{"formula": "amorphous phase of In-Ga-Zn-O with 2:1:3 cation stoichiometry", "case": "Ga atom (bonded to 4 O; to 5 O without the defect; 2.39 Å from the defect) at an O vacancy holding one H (charge -1; as H on metal; the missing O was bonded to 2 In, 1 Ga and 1 Zn; nearest metals In at 1.8 Å, In at 2.2 Å, Ga at 2.4 Å, Zn at 2.8 Å and Zn at 3.4 Å)", "xc": "r2SCAN", "remark": "not checked against measurements; a learned potential made the glass; it may ionize in a larger cell; metals trap two of the electrons, and in HSE06 such forms are almost never as stable as charge +1; includes a lasting rearrangement of the glass; without the cell's charged background, about 0.2 eV higher per unit of positive charge; with the core hole its sign may differ", "initial-state Ga 1s binding-energy shift (relative to its element's mean in the defect-free film) [eV]": 0.05, "initial-state Ga 1s binding-energy shift (relative to the same atom without the defect) [eV]": 0.21}
{"formula": "a-GaZnO (Ga:Zn = 1:1)", "case": "Ga atom (bonded to 4 O; 2.62 Å from the defect) at interstitial H (charge -1; as a hydroxyl; nearest metals Zn at 2.4 Å, Zn at 2.5 Å, Ga at 2.6 Å, Ga at 2.7 Å and Zn at 2.7 Å)", "xc": "r2SCAN", "remark": "not checked against measurements; a learned potential made the glass; metals trap two of the electrons; includes a lasting rearrangement of the glass; without the cell's charged background, about 0.2 eV higher per unit of positive charge; with the core hole its sign may differ", "initial-state Ga 1s binding-energy shift (relative to its element's mean in the defect-free film) [eV]": -0.07, "initial-state Ga 1s binding-energy shift (relative to the same atom without the defect) [eV]": 0.09}
{"formula": "amorphous phase of In-Ga-Zn-O with 3:2:1 cation stoichiometry", "case": "Ga atom (bonded to 6 O; 3.90 Å from the defect) at an O vacancy holding one H (charge -1; as H on metal; the missing O was bonded to 1 In, 2 Ga and 1 Zn; nearest metals Ga at 1.8 Å, In at 1.9 Å, Ga at 2.3 Å, Zn at 2.3 Å and Ga at 3.5 Å)", "xc": "r2SCAN", "remark": "not checked against measurements; a learned potential made the glass; metals trap two of the electrons, and in HSE06 such forms are almost never as stable as charge +1; without the cell's charged background, about 0.2 eV higher per unit of positive charge; with the core hole its sign may differ", "initial-state Ga 1s binding-energy shift (relative to its element's mean in the defect-free film) [eV]": -0.15, "initial-state Ga 1s binding-energy shift (relative to the same atom without the defect) [eV]": -0.03}
{"formula": "amorphous phase of In-Ga-Zn-O with 1:3:6 cation stoichiometry", "case": "Ga atom (neighbours O at 1.80, 1.84 and 1.91 Å; H at 1.60 Å; nearest metal Zn at 2.72 Å; 1.6 Å from the defect) at an O vacancy holding two H (charge 0; as two H on metals; the missing O was bonded to 2 Ga and 1 Zn; nearest metals Ga at 1.8 Å, Ga at 1.9 Å, Zn at 2.5 Å, Ga at 2.6 Å and Zn at 3.2 Å)", "xc": "r2SCAN", "remark": "not checked against measurements; a learned potential made the glass; with the core hole its sign may differ", "initial-state Ga 1s binding-energy shift (relative to its element's mean in the defect-free film) [eV]": 0.58, "initial-state Ga 1s binding-energy shift (relative to the same atom without the defect) [eV]": 0.04}
{"formula": "amorphous Ga2O3", "case": "Ga atom (bonded to 4 O; 3.39 Å from the defect) at interstitial H (charge +1; as a hydroxyl; nearest metals Ga at 2.4 Å, Ga at 2.7 Å, Ga at 3.1 Å, Ga at 3.3 Å and Ga at 3.3 Å)", "xc": "r2SCAN", "remark": "not checked against measurements; a learned potential made the glass; without the cell's charged background, about 0.2 eV higher per unit of positive charge; with the core hole its sign may differ", "initial-state Ga 1s binding-energy shift (relative to its element's mean in the defect-free film) [eV]": 0.23, "initial-state Ga 1s binding-energy shift (relative to the same atom without the defect) [eV]": 0.18}
{"formula": "a-GaZnO (Ga:Zn = 5:1)", "case": "Ga atom (bonded to 4 O; 3.69 Å from the defect) at interstitial H (charge +1; as a hydroxyl; nearest metals Ga at 2.3 Å, Ga at 2.3 Å, Ga at 2.5 Å, Ga at 3.3 Å and Ga at 3.3 Å)", "xc": "r2SCAN", "remark": "not checked against measurements; a learned potential made the glass; without the cell's charged background, about 0.2 eV higher per unit of positive charge; with the core hole its sign may differ", "initial-state Ga 1s binding-energy shift (relative to its element's mean in the defect-free film) [eV]": 0.13, "initial-state Ga 1s binding-energy shift (relative to the same atom without the defect) [eV]": 0.01}
{"formula": "amorphous phase of In-Ga-Zn-O with 5:1:6 cation stoichiometry", "case": "Ga atom (bonded to 4 O; 3.74 Å from the defect) at an O vacancy holding one H (charge +1; as H on metal; the missing O was bonded to 4 Zn; nearest metals Zn at 1.9 Å, Zn at 1.9 Å, Zn at 1.9 Å, Zn at 2.2 Å and Ga at 3.4 Å)", "xc": "r2SCAN", "remark": "not checked against measurements; a learned potential made the glass; without the cell's charged background, about 0.2 eV higher per unit of positive charge; with the core hole its sign may differ", "initial-state Ga 1s binding-energy shift (relative to its element's mean in the defect-free film) [eV]": 0.47, "initial-state Ga 1s binding-energy shift (relative to the same atom without the defect) [eV]": 0.07}
{"formula": "amorphous phase of In-Ga-Zn-O with 1:4:1 cation stoichiometry", "case": "Ga atom (bonded to 4 O; 3.60 Å from the defect) at an O vacancy (charge 0; the missing O was bonded to 3 Ga; nearest metals Ga at 1.4 Å, Ga at 1.7 Å, Ga at 2.4 Å, Ga at 3.5 Å and In at 3.6 Å)", "xc": "r2SCAN", "remark": "not checked against measurements; a learned potential made the glass; with the core hole its sign may differ", "initial-state Ga 1s binding-energy shift (relative to its element's mean in the defect-free film) [eV]": -0.07, "initial-state Ga 1s binding-energy shift (relative to the same atom without the defect) [eV]": -0.14}
{"formula": "a-InGaO (In:Ga = 1:1)", "case": "Ga atom (bonded to 4 O; 3.11 Å from the defect) at an O vacancy with one H 2.5 Å away (charge -1; as H on metal; the missing O was bonded to 3 In; the metals nearest to the vacant site are In at 1.6 Å, In at 1.9 Å, In at 2.2 Å, Ga at 3.2 Å and In at 3.5 Å)", "xc": "r2SCAN", "remark": "not checked against measurements; a learned potential made the glass; metals trap two of the electrons, and in HSE06 such forms are almost never as stable as charge +1; without the cell's charged background, about 0.2 eV higher per unit of positive charge; with the core hole its sign may differ", "initial-state Ga 1s binding-energy shift (relative to its element's mean in the defect-free film) [eV]": -0.05, "initial-state Ga 1s binding-energy shift (relative to the same atom without the defect) [eV]": -0.07}
{"formula": "amorphous In-Ga oxide (In:Ga = 1:2)", "case": "Ga atom (bonded to 4 O; 2.51 Å from the defect) at an O vacancy (charge +2; the missing O was bonded to 3 Ga; nearest metals Ga at 2.1 Å, Ga at 2.4 Å, Ga at 2.5 Å, In at 3.2 Å and Ga at 3.3 Å)", "xc": "r2SCAN", "remark": "not checked against measurements; a learned potential made the glass; without the cell's charged background, about 0.2 eV higher per unit of positive charge; with the core hole its sign may differ", "initial-state Ga 1s binding-energy shift (relative to its element's mean in the defect-free film) [eV]": 0.08, "initial-state Ga 1s binding-energy shift (relative to the same atom without the defect) [eV]": -0.11}
{"formula": "a-GaZnO (Ga:Zn = 2:1)", "case": "Ga atom (bonded to 4 O; 3.53 Å from the defect) at interstitial H (charge -1; as H on metal; nearest metals Ga at 1.6 Å, Ga at 3.3 Å, Ga at 3.4 Å, Ga at 3.5 Å and Ga at 3.5 Å)", "xc": "r2SCAN", "remark": "not checked against measurements; a learned potential made the glass; usually not the lowest form at this charge; without the cell's charged background, about 0.2 eV higher per unit of positive charge; with the core hole its sign may differ", "initial-state Ga 1s binding-energy shift (relative to its element's mean in the defect-free film) [eV]": 0.00, "initial-state Ga 1s binding-energy shift (relative to the same atom without the defect) [eV]": -0.16}
{"formula": "amorphous InGaZnO4 (cooled at 3 K/ps)", "case": "Ga atom (neighbours O at 1.77, 1.78 and 1.78 Å; nearest metal Ga at 3.05 Å; 2.4 Å from the defect) at an O vacancy (charge +2; the missing O was bonded to 1 In, 1 Ga and 1 Zn; nearest metals In at 2.1 Å, Ga at 2.4 Å, Zn at 2.7 Å, Ga at 3.6 Å and Ga at 3.7 Å)", "xc": "r2SCAN", "remark": "not checked against measurements; a learned potential made the glass; includes a lasting rearrangement of the glass; without the cell's charged background, about 0.2 eV higher per unit of positive charge; with the core hole its sign may differ", "initial-state Ga 1s binding-energy shift (relative to its element's mean in the defect-free film) [eV]": 1.63, "initial-state Ga 1s binding-energy shift (relative to the same atom without the defect) [eV]": 1.54}
{"formula": "a-InGaO (In:Ga = 1:5)", "case": "Ga atom (bonded to 5 O; 3.86 Å from the defect) at an O vacancy (charge 0; the missing O was bonded to 1 In and 2 Ga; nearest metals Ga at 1.4 Å, In at 2.0 Å, Ga at 2.7 Å, Ga at 2.9 Å and Ga at 3.3 Å)", "xc": "r2SCAN", "remark": "not checked against measurements; a learned potential made the glass; with the core hole its sign may differ", "initial-state Ga 1s binding-energy shift (relative to its element's mean in the defect-free film) [eV]": 0.07, "initial-state Ga 1s binding-energy shift (relative to the same atom without the defect) [eV]": 0.10}
{"formula": "a-InGaO (In:Ga = 3:1)", "case": "Ga atom (bonded to 5 O; 3.75 Å from the defect) at an O vacancy holding one H (charge +1; as H on metal; the missing O was bonded to 3 In and 1 Ga; nearest metals In at 2.0 Å, In at 2.1 Å, Ga at 2.1 Å, In at 2.7 Å and Ga at 3.7 Å)", "xc": "r2SCAN", "remark": "not checked against measurements; a learned potential made the glass; without the cell's charged background, about 0.2 eV higher per unit of positive charge; with the core hole its sign may differ", "initial-state Ga 1s binding-energy shift (relative to its element's mean in the defect-free film) [eV]": -0.28, "initial-state Ga 1s binding-energy shift (relative to the same atom without the defect) [eV]": 0.07}
{"formula": "amorphous phase of In-Ga-Zn-O with 1:2:1 cation stoichiometry", "case": "Ga atom (bonded to 4 O; 3.52 Å from the defect) at an O vacancy (charge +2; the missing O was bonded to 1 In, 1 Ga and 2 Zn; nearest metals Ga at 2.5 Å, In at 2.6 Å, Zn at 2.6 Å, Zn at 3.4 Å and Ga at 3.5 Å)", "xc": "r2SCAN", "remark": "not checked against measurements; a learned potential made the glass; without the cell's charged background, about 0.2 eV higher per unit of positive charge; with the core hole its sign may differ", "initial-state Ga 1s binding-energy shift (relative to its element's mean in the defect-free film) [eV]": 0.03, "initial-state Ga 1s binding-energy shift (relative to the same atom without the defect) [eV]": 0.21}
{"formula": "amorphous In-Ga-Zn oxide (In:Ga:Zn = 1:3:2)", "case": "Ga atom (bonded to 6 O; to 5 O without the defect; 2.40 Å from the defect) at interstitial H (charge -1; as a hydroxyl; nearest metals Ga at 2.4 Å, Zn at 2.5 Å, In at 2.6 Å, Zn at 2.8 Å and Zn at 2.8 Å)", "xc": "r2SCAN", "remark": "not checked against measurements; a learned potential made the glass; metals trap two of the electrons, and in HSE06 such forms are almost never as stable as charge +1; without the cell's charged background, about 0.2 eV higher per unit of positive charge; with the core hole its sign may differ", "initial-state Ga 1s binding-energy shift (relative to its element's mean in the defect-free film) [eV]": -0.20, "initial-state Ga 1s binding-energy shift (relative to the same atom without the defect) [eV]": -0.21}